Calculated properties

[RPBE on r2SCAN geometries] WSi2 in I4/mmm, Ni on W's site (remark: not checked against measurements; may not be converged with the cell's size): solution energy of Ni relative to bulk Ni and bulk W = 1.60 eV
[r2SCAN+rVV10 on rescaled r2SCAN geometries] hexagonal titanium diboride in P6/mmm, no. 191, one H atom captured by the Ti monovacancy, H adjacent to 1 B, relative to the defect-free crystal and gas-phase H2, pure Ti as reservoir for the removed Ti (remark: not checked against measurements): dissolution energy neglecting zero-point vibrations = 5.63 eV, solution energy E_sol with r²SCAN ZPE = 5.70 eV